crystal & symmetry & system & method & remark & result \\
\hline
C$_{2}$Cl$_{4}$N$_{3}$As & Cmcm, no. 63 & constrained to the C$_{2}$Cl$_{4}$N$_{3}$P lattice & HSE06+D3(BJ) & - & calculated minimum direct energy gap 4.198 eV \\
COSe & R3m & +3% biaxial strain in the (10-10) plane & HSE06+D3 & - & electron effective mass 1.44 mₑ \\
AuCu$_{2}$GeTe$_{4}$ & P1, no. 1 & - & LDA & doubtful: it includes the strain energy of another functional's geometry & total-energy difference E − E(ordered I$\bar{4}$2m) 4.354 meV atom⁻¹ \\
In$_{5}$GaP$_{3}$Sb$_{3}$ & P3m1, no. 156 & - & r2SCAN & - & formation enthalpy -0.26 eV atom⁻¹ \\